{"compound": "MgLaRu", "space_group": "P31m", "system": "Ni substituting for Ru (next to 3 La and 6 Mg), 1 in 9", "method": "r2SCAN meta-GGA", "lattice constant a [Å]": 7.343, "lattice constant c [Å]": 4.241, "mean distance from the doped site to its 9 nearest neighbours [Å]": 2.852, "change in volume per atom [%]": 0.018}
{"compound": "Np2Pt2In (100) surface", "space_group": "#127", "system": "7.6-Å-thick slab", "method": "HSE06 hybrid DFT", "remark": "not the ground state", "calculated band gap [eV]": 0.00}
{"compound": "CsIrS2", "space_group": "P63/mmc", "system": "Cl substituting for S, 1 in 16", "method": "r2SCAN meta-GGA", "lattice constant a [Å]": 3.773, "lattice constant c [Å]": 14.61, "mean distance from the doped site to its 3 nearest neighbours [Å]": 2.616, "change in volume per atom [%]": 0.713}
{"compound": "Ga3AlB3N7", "space_group": "#160", "system": "substitutional O impurity at the N site (site 7 of 7), O doping level: 14.3%", "method": "EV93", "net spin moment of the cell [μB]": 1, "largest spin moment on one atom [μB]": 0.138}
{"compound": "Rb2LiCrI6", "space_group": "#164", "method": "r2SCAN+rVV10", "calculated band gap [eV]": 1.34}
{"compound": "TaNb4", "space_group": "#87", "method": "PET-MAD-S 1.6 (machine-learned potential)", "lowest optical phonon at the zone centre (negative if imaginary) [cm⁻¹]": 104.9}
{"compound": "MoPt2-type WPt2 (010) surface", "system": "7.9-Å-thick slab", "method": "EAM (force field)", "surface energy [J/m²]": 2.15}
{"compound": "W2FeB2", "space_group": "#127", "system": "substitutional Se impurity at the B site, 1 of 12 replaced", "method": "vdW-DF-cx", "remark": "doubtful: it includes the strain energy of another functional's geometry", "substitution energy [eV]": 5.36}
{"compound": "Ag5Al", "space_group": "Cm", "system": "Si substituting for Al, 1 in 6", "method": "BEEF-vdW", "density of states within about 0.4 eV of the Fermi level [states/eV per atom]": 0.266}
{"compound": "MgCu3Zn9", "space_group": "P-1", "system": "neutral Cu vacancy (next to 10 Zn), 26-atom cell, from the pure elements", "method": "r2SCAN meta-GGA", "formation energy [eV]": 0.53}
{"compound": "BiInMn2O6", "space_group": "#146", "system": "substitutional Sn impurity at the Bi site, 1 of 4 replaced", "method": "r2SCAN meta-GGA", "substitution energy [eV]": -0.65}
{"compound": "FeRh4AuGa2", "space_group": "#123", "system": "neutral Rh-on-Ga antisite defect (next to 4 Fe and 8 Rh), 32-atom host supercell", "method": "HSE06 hybrid DFT", "remark": "doubtful", "net spin moment of the cell [μB]": 22.64}
{"compound": "Ni2CuSn", "space_group": "Pmmm", "method": "r2SCAN+rVV10", "formation energy [eV per atom]": -0.08}
{"compound": "Ti4MoBi", "space_group": "C2/m", "system": "Sb substituting for Bi, 1 in 6", "method": "GGA-PBEsol", "substitution energy [eV]": -0.90}
{"compound": "MgHgZnSe3", "space_group": "#156", "system": "substitutional Tl impurity at the Hg site, 1 of 4 replaced", "method": "r2SCAN meta-GGA", "remark": "doubtful: the moment doesn't fit the electron count, so bands are partly filled on this k-mesh", "net spin moment of the cell [μB]": 0.778, "largest spin moment on one atom [μB]": 0.153}
{"compound": "Ba2AlTe4", "space_group": "#11", "system": "neutral Ba-site vacancy (8-fold site), 28-atom host supercell", "method": "r2SCAN meta-GGA", "mean outward shift of the defect site's first shell of neighbours [Å]": -0.049, "largest shift of a host atom [Å]": 0.244}
{"compound": "Pt2SSe2Te", "space_group": "#6", "system": "substitutional Sb impurity at the Te site (site 2 of 2), 1 of 4 replaced", "method": "HSE06+D3(BJ)", "substitution energy [eV]": -0.03}
{"compound": "Mo3VSe8", "space_group": "#187", "system": "substitutional Ga impurity at the Mo site (site 2 of 2), 1 of 9 replaced", "method": "r2SCAN+rVV10", "density of states within about 0.4 eV of the Fermi level [states/eV per atom]": 0.216, "spin polarisation near the Fermi level [%]": -14.90, "net spin moment of the cell [μB]": 5.452, "largest spin moment on one atom [μB]": 1.125}
{"compound": "Sc4PtNi2Au (11-20) surface", "space_group": "#166", "system": "6.8-Å-thick slab", "method": "HSE06 hybrid DFT", "calculated band gap [eV]": 0.00}
{"compound": "VRh5 (010) surface", "space_group": "#65", "system": "11.2-Å-thick slab", "method": "v2-sregTM", "density of states within about 0.2 eV of the Fermi level [states/eV per atom]": 0.996}
{"compound": "CuInGa3 (010) surface", "space_group": "#11", "system": "7.8-Å-thick slab", "method": "r2SCAN meta-GGA", "surface energy [J/m²]": 0.69}
{"compound": "NaH4AsO5", "space_group": "#11", "system": "substitutional Si impurity at the As site, 1 of 4 replaced", "method": "GGA-PBEsol", "net spin moment of the cell [μB]": 1, "largest spin moment on one atom [μB]": 0.467}
{"compound": "LaFe4Al8", "space_group": "#139", "system": "neutral Fe-site vacancy, 26-atom supercell, elemental reference states", "method": "GGA-PBEsol", "formation energy [eV]": 1.98}
{"compound": "NbNiPt", "space_group": "#59", "method": "HSE06 hybrid DFT", "calculated band gap [eV]": 0.00}
{"compound": "Pd2NiAu", "space_group": "P4/mmm", "system": "(110) surface, 5.9 Å film", "method": "EAM (force field)", "surface energy [J/m²]": 1.45}
{"compound": "Ti4C2AsP (11-20) surface", "space_group": "#187", "system": "7.8-Å-thick slab", "method": "HSE06 hybrid DFT", "calculated band gap [eV]": 0.00}
{"compound": "RbKBrI", "space_group": "P4/mmm", "method": "r2SCAN meta-GGA", "lattice constant a [Å]": 4.948, "lattice constant c [Å]": 7.115}
{"compound": "MnFe5Al6 (010) surface", "space_group": "#65", "system": "18.2-Å-thick slab", "method": "r2SCAN meta-GGA", "remark": "doubtful", "work function [eV]": 4.53}
{"compound": "ZrMnGe (010) surface", "space_group": "#62", "system": "3.7-Å-thick slab", "method": "r2SCAN meta-GGA", "remark": "doubtful: it includes the strain energy of another functional's geometry", "surface energy [J/m²]": 1.79}
{"compound": "IrIn2O6", "space_group": "P42/mnm", "method": "GGA-PBEsol", "remark": "doubtful", "bulk modulus [GPa]": 180}
{"compound": "Ba3Hf2ZrO9", "space_group": "P-3m1", "system": "Cl substituting for O (next to 1 Hf and 1 Zr), 1 in 18", "method": "r2SCAN+D3(BJ)-ATM", "substitution energy [eV]": 4.49}
{"compound": "Fe6Co4PtNi", "space_group": "#99", "method": "DFT-LDA", "density of states within about 0.4 eV of the Fermi level [states/eV per atom]": 1.104, "spin polarisation near the Fermi level [%]": -65.91, "largest spin moment on one atom [μB]": 2.834}